Computed values

When a single Mo adatom on V(110) is calculated with DFT (PBEsol), the nearest-neighbor V distance at the saddle point of the minimum-barrier hop is 2.20 Å, the vertical distance above the clean surface's outermost atom at the saddle of the minimum-barrier hop is 1.65 Å, the Bader charge at the saddle point for the most favorable hop is -0.40 e and the adatom local spin magnetic moment, magnitude, by Hirshfeld analysis at the saddle of the minimum-barrier hop is 0.00 μ_B.